Simulation summary

compound, space group, method, result
YNi3P2, C2/m, r2SCAN meta-GGA, orbital-resolved DOS at EF for Y 4d (eV⁻¹ per Y atom) 0.40; orbital-resolved DOS at EF for Ni 3d (eV⁻¹ per Ni atom) 0.61; orbital-resolved DOS at EF for P 3p (eV⁻¹ per P atom) 0.30
YNiIrGe₂, "P4/nmm, #129", r2SCAN meta-GGA, real part of the dielectric constant at a wavelength of 633 nm 5.2; imaginary part of the relative permittivity at 633 nm 18